Crystal	Symmetry	Case	Functional	Result
K$_{7}$Pd$_{6}$Se$_{12}$I	R3m, rhombohedral	temperature: 300	Boltzmann equation in r2SCAN	direction-averaged lattice contribution to the thermal conductivity at 300 K from Boltzmann transport theory at the r2SCAN level 0.58 W/(m K); smallest principal value of the lattice thermal conductivity tensor at 300 K from the Boltzmann transport equation with r²SCAN 0.56 W/(m K); r2SCAN Boltzmann-transport lattice thermal conductivity anisotropy (highest/lowest direction) at 300 K 1.05; r2SCAN average phonon linewidth-to-frequency ratio at 300 K 3.8 %; relative coherence contribution to the lattice thermal conductivity at 300 K (r2SCAN) 28 %
Hf$_{3}$Te$_{2}$Se$_{4}$	P31m, trigonal	start: r²SCAN, carriers: electrons	G0W0@r2SCAN, with spin-orbit coupling where it matters, averaged at 300 K, over all directions	mean G₀W₀ electron effective mass 0.51 m0